First-principles data

transition-state theory on PBE0-D3(BJ) gives the gas-phase reaction RuCp(dmpd) + NH3 → RuCp(NH2) + Hdmpd (dmpd: 2,4-dimethylpentadienyl) (remark: not checked against measurements; the saddle lies below the separated products; the barrier from the reactants' complex may be much higher) a log10 of the pseudo-first-order rate constant in s⁻¹ at 100 Pa of co-reactant and 200 °C of -13.3, a log10 of the pseudo-first-order rate constant in s⁻¹ at 100 Pa of co-reactant and 300 °C of -9.3 and a log10 of the pseudo-first-order rate constant in s⁻¹ at 100 Pa of co-reactant and 400 °C of -6.4.

transition-state theory on PBE0-D3(BJ) predicts that the gas-phase reaction ZnI2 + H2S → ZnI(SH) + HI (remark: not checked against measurements; the saddle lies below the separated products; the barrier from the reactants' complex may be much higher) has a log10 of the pseudo-first-order rate constant in s⁻¹ at 100 Pa of co-reactant and 200 °C of -0.8, a log10 of the pseudo-first-order rate constant in s⁻¹ at 100 Pa of co-reactant and 300 °C of 0.1 and a log10 of the pseudo-first-order rate constant in s⁻¹ at 100 Pa of co-reactant and 400 °C of 0.7.